Calculated properties

Calculations on a (100) slab of HfTi2N2 [Immm] (6.2 Å thick film) with MACE-MPA-0 (machine-learned potential) yield a surface energy of 2.50 J/m2. With PBEsol, we obtain for the (100) surface of NbZnGa [P4/nmm] (7.3 Å film) a surface energy of 2.13 J/m2. With PBEsol, we obtain for a (001) slab of Ca2PN3 [Cmce] (16.8 Å thick film) a surface energy of 1.21 J/m2. Calculations on a (010) slab of WIrRh [P21/m] (6.5 Å thick film) with HSE06 (remark: doubtful: it includes the strain energy of another functional's geometry) yield a surface energy of 2.91 J/m2.